Compound & Space group & Theory & Remark & Result \\
\hline
RbIrHCl6 & Pm & r²SCAN+rVV10 shifted to the HSE06 gap & - & calculated onset above band gap 0.34 eV; onset of direct absorption at 10 per μm 1.99 eV; efficiency of an ideal solar cell 0.5 μm thick by direct absorption 22.1 % \\
Gd3Pd2 & P21/c & DFT (r2SCAN) & - & mean Bader basin volume (Gd) 21.7 Å³; mean Bader basin volume (Pd) 28.7 Å³ \\
ZrIrPdZn & I-4m2 & DFT (r2SCAN) & - & states at the Fermi level per eV per atom of its element (Zr 4d) 0.49; states at the Fermi level per eV per atom of its element (Ir 5d) 0.18; states at the Fermi level per eV per atom of its element (Pd 4d) 0.10; states at the Fermi level per eV per atom of its element (Zn 3d) 0.008 \\
Ta2FeCoIr2Zn2 & P-4m2 & DFT (r2SCAN) & - & formation energy -0.39 eV per atom \\
Fe5Si3O12 & Cc & r²SCAN+U & - & magnetic moment 0.25 μB per atom \\
NaSc(SeO3)2 & Pnma & DFT (r2SCAN) & - & quadrupole coupling size (Sc) 6.66 MHz; highest NQR line (Sc) 1.43 MHz \\
Mg5AgAl & C2/c & DFT (r2SCAN) & - & interband ε2 (0.5 eV) 146; interband ε2 (0.75 eV) 106; interband ε2 (1 eV) 84; interband ε2 (1.25 eV) 59; interband ε2 (1.5 eV) 40; interband ε2 (2 eV) 17 \\
SrCoF6 & R-3 & hybrid DFT (HSE06) & - & calculated least direct gap 3.86 eV \\
Ba2In3Bi5 & Ibam & r²SCAN+rVV10 & - & band centre from the Fermi level (filled shells, Bi 6s) -10.87 eV; electrons per atom (filled shells, Bi 6p) 3.5; band centre from the Fermi level (filled shells, Bi 6p) -2.57 eV \\
K3Sc(BO3)2 & P-3m1 & r²SCAN shifted to the HSE06 gap & - & refractive index at 589 nm (across c) 1.69; refractive index at 589 nm (along c) 1.63 \\
PtP2S6 & C2 & r²SCAN+rVV10 & - & elastic constant (C46) -0.7 GPa \\
Y2Rh2Sn & C2/c & DFT (r2SCAN) & - & bulk modulus 109 GPa \\
DyCu3Ga2 & P6/mmm & DFT (r2SCAN) & - & formation energy -0.36 eV per atom \\
Sr3Al4 & Immm & DFT (r2SCAN) & metallic, and in good metals electrons carry most of the heat & bulk over shear modulus 1.52; longitudinal sound speed 4.79 km/s; transverse sound speed 2.83 km/s; mean sound speed 3.14 km/s; Debye temperature 296 K; minimum lattice thermal conductivity 0.58 W/(m K) \\
Ba4Mg3Ag2 & C2/m & DFT (r2SCAN) & - & plasma frequency 2.16 eV; rms Fermi velocity 2.88 ×10⁵ m/s; resistivity times mean free path 34.8 ×10⁻¹⁶ Ω m²; lowest plasma frequency 1.67 eV; highest plasma frequency 2.70 eV; resistivity times mean free path along best axis 24.7 ×10⁻¹⁶ Ω m² \\
Y2Rh3Zn & R-3m & DFT (r2SCAN) & - & mean Bader basin volume (Y) 15.0 Å³; mean Bader basin volume (Rh) 20.7 Å³; mean Bader basin volume (Zn) 13.5 Å³ \\